With r2SCAN+rVV10, we obtain for In3AsSe3 in Cm a density of 5.33 g/cm³, an energy above competing phases of 18 meV/atom and a cohesive energy of 3.30 eV/atom.

With vdW-DF3-opt2, we obtain for Y4In3Te9 in R-3m a density of 5.86 g/cm³, an energy above competing phases of 77 meV/atom and a states at Fermi level of 0.39 per eV per atom.

Calculations on Hf2Au3 in I4/mmm with r2SCAN+rVV10 yield a density of 16.94 g/cm³, an energy above competing phases of 64 meV/atom, a cohesive energy of 5.51 eV/atom and a states at Fermi level of 0.65 per eV per atom.

Calculations on CdAlSbTe in Pmn21 with r2SCAN+rVV10 yield a density of 5.11 g/cm³, an energy above competing phases of 6 meV/atom and a cohesive energy of 2.96 eV/atom.

With DFT (r2SCAN), we obtain for Ba4In2Se5 in R-3m a density of 5.13 g/cm³, an energy above competing phases of 35 meV/atom and a cohesive energy of 4.15 eV/atom.

With DFT (r2SCAN), we obtain for CaMgSn3O8 in P63mc a density of 5.28 g/cm³ and a cohesive energy of 4.99 eV/atom.

With DFT (r2SCAN), we obtain for π-DyBO3 a density of 6.77 g/cm³ and an energy above competing phases of -73 meV/atom. Measurements on DyBO3 (χ-DyBO3 (triclinic), P-1) find a density of 7.113 g/cm³ (polymorph made under high pressure).

With r2SCAN+U, we obtain for NiTa2O6 in P321 a density of 8.55 g/cm³ and an energy above competing phases of 24 meV/atom.

Calculations on KBiTi2O6 in Amm2 with DFT (r2SCAN) yield a density of 5.92 g/cm³ and a cohesive energy of 5.62 eV/atom. When K0.5Bi0.5TiO3 (alloy, tetragonal, P4mm) is measured, the density is 5.77 g/cm³ (ceramic, 298 K, X-ray density, powder XRD Rietveld).

Calculations on Cs3KSnO4 in P-1 with DFT (r2SCAN) yield a density of 4.53 g/cm³, an energy above competing phases of 49 meV/atom and a cohesive energy of 3.54 eV/atom.

Calculations on YMgO in Cmce with DFT (r2SCAN) yield a density of 3.41 g/cm³, an energy above competing phases of 66 meV/atom, a cohesive energy of 5.02 eV/atom and a states at Fermi level of 0.17 per eV per atom.

Calculations on BeAl5C2N3 in R3m with r2SCAN+rVV10 yield a density of 3.10 g/cm³, an energy above competing phases of 52 meV/atom and a cohesive energy of 5.75 eV/atom.